Simulation summary

| Compound | Symmetry | Functional | Remark | Mixing energy relative to Be2Hf and Be2Zr in the P6/mmm structure [meV per atom] |
|---|---|---|---|---|
| monoclinic ordered Be2Hf0.5Zr0.5 | #12 | OFR2 | doubtful: it includes the strain energy of another functional's geometry | 0.957 |